Calculated properties

formula & symmetry & case & theory & result \\
\hline
ScNb$_2$B$_6$ & P6/mmm, hexagonal & (0001) surface plane & r2SCAN meta-GGA & γ$_{surf}$ 3.2 J/m² \\
InPS$_4$ & I$\bar{4}$, tetragonal & - & HSE06 hybrid DFT & static k value 8 \\
Dy$_5$SnSe$_4$ & I4/m, tetragonal & - & r2SCAN+rVV10 & atomic volume 25 Å3/atom \\
Ba$_4$Ti$_3$O$_{10}$ & I4/mmm, tetragonal & (001) surface plane & r2SCAN meta-GGA & γ$_{surf}$ 0.4 J/m² \\